BaSr$_2$CaO$_4$ in P4/mmm
functional: SCAN+rVV10
remark: doubtful: the cell and its end members may not have kept one structure
energy of mixing from Sr3CaO4 and Ba3CaO4 in the Pm-3m structure: 35.06 meV/atom

Ba2SrCaO4 in P4/mmm
functional: HSE12
remark: doubtful: it includes the strain energy of another functional's geometry
energy of mixing from Sr3CaO4 and Ba3CaO4 in the Pm-3m structure: 29.93 meV/atom